DFT results

At the HSE06 on r2SCAN geometries level, a Zn atom (bonded to 4 O; 3.08 Å from the defect) at an O vacancy holding one H (charge -1; as H on metal; the missing O was bonded to 1 In and 3 Zn; nearest metals Zn at 1.9 Å, Zn at 2.1 Å, Zn at 2.1 Å, In at 2.2 Å and Zn at 3.1 Å) in amorphous indium zinc oxide with an atomic In:Zn ratio of 1:3 (remark: such values missed their lab check; a learned potential made the glass; it may ionize in a larger cell; metals trap two of the electrons, and in HSE06 such forms are almost never as stable as charge +1) shows a quadrupole coupling C_Q of ⁶⁷Zn of 26.6 MHz.